Computed values

Crystal	System	Functional	Remark	ε_F − ε_v [eV]	Conduction-electron optical mass m_opt [m_0]	ω_p (unscreened) [eV]
H_O-doped TiO2 anatase (I41/amd) at 1.56% O-site occupancy (9.1×10^20 cm^-3)	periodic array of neutral dopants, at the undoped r2SCAN lattice, no spin-orbit coupling	TASK on r2SCAN geometries	the same calculation in HSE06 missed its lab check	3.378	0.970	1.14